{"compound": "near-interface V_In at the cation-terminated In₀.₅Ga₀.₅As(001)/Al₂O₃ interface", "system": "6.4 Å into the In0.5Ga0.5As from interface 2, the lower cation-terminated (001) face of In0.5Ga0.5As against Al2O3, at a site bonded to 4 As", "method": "HSE", "remark": "one site in one model; one charge is only metastable; this method missed its lab check", "vertical level above valence band of In0.5Ga0.5As (charge -2 to -3) [eV]": 0.96, "relaxation energy after the vertical transition (charge -2 to -3) [eV]": 0.25, "vertical level above valence band of In0.5Ga0.5As (charge -3 to -2) [eV]": 0.50, "relaxation energy after the vertical transition (charge -3 to -2) [eV]": 0.21, "mass-weighted displacement ΔQ between the charge states (-2/-3) [amu^½ Å]": 4.3}